Calculated properties

We ran HSE on the (010) surface of Au4Sn2Bi3 (C2/m) (4.2 Å film) (remark: doubtful: it includes the strain energy of another functional's geometry) and found that its specific surface energy is 0.33 J/m2.

When a N_O center (next to 1 Ga) in Ca2MnGaO5 (Cm, no. 8) (1 out of 20) is calculated with HSE (remark: doubtful: it includes the strain energy of another functional's geometry), the substitution energy E_sub is 4.60 eV.

When AgCu9 (P4/m, no. 83) is calculated with SevenNet-l3i5 (machine-learned potential) (remark: without LO-TO splitting), the top zone-centre optical mode is 250 1/cm.

When a Va_Cr (q = 0) center (site 2 of 2) in MgFeCr4O8 (Imm2, no. 44) (supercell of 28 atoms) is calculated with r²SCAN, the density of states within about 0.4 eV of the Fermi energy is 0.160 states/eV per atom, the spin polarization ratio near the Fermi energy is 57.73 %, the cell spin magnetic moment is 12 μB and the largest single-site spin moment (m_max) is 3.784 μB.